[HSE06] zircon-type hafnium silicate, defect pair of a P-for-Si substitution and a P-for-Si substitution, charge -1, spin 1/2, about C1 symmetry, nucleus: O with 1 P at 1.72 Å and 2 Hf at 2.11 to 2.12 Å, 1.72 Å from the atom with the most spin, the lower in isotropic coupling's size of 2 such (remark: this charge is never the stable one): oxygen-17 hyperfine interaction tensor eigenvalue closest to zero = -31.2 MHz, principal component of A(¹⁷O) with the second-largest magnitude = -31.5 MHz, oxygen-17 hyperfine interaction tensor eigenvalue farthest from zero = -74.1 MHz, core-polarization contribution to the ¹⁷O isotropic hyperfine coupling constant = 11.0 MHz
[HSE06] m-hafnium oxide, defect pair of a Zr-for-Hf substitution and an In-for-Hf substitution, charge 0, spin 1/2, about C1 symmetry, nucleus: O with 2 Hf at 2.03 to 2.08 Å and 1 In at 2.09 Å, 2.72 Å from the atom with the most spin: oxygen-17 hyperfine interaction tensor eigenvalue closest to zero = -1.16 MHz, principal component of A(¹⁷O) with the second-largest magnitude = -1.17 MHz, oxygen-17 hyperfine interaction tensor eigenvalue farthest from zero = -17.3 MHz, core-polarization contribution to the ¹⁷O isotropic hyperfine coupling constant = 4.39 MHz
[HSE06] sapphire (alumina), defect pair of a missing O atom and a Zn-for-Al substitution, charge +2, spin 1/2, about C1 symmetry, nucleus: O with 3 Al at 1.84 to 2.03 Å and 1 Zn at 2.01 Å, 2.55 Å from the atom with the most spin: oxygen-17 hyperfine interaction tensor eigenvalue closest to zero = 1.25 MHz, principal component of A(¹⁷O) with the second-largest magnitude = 1.78 MHz, oxygen-17 hyperfine interaction tensor eigenvalue farthest from zero = -85.5 MHz, core-polarization contribution to the ¹⁷O isotropic hyperfine coupling constant = 24.1 MHz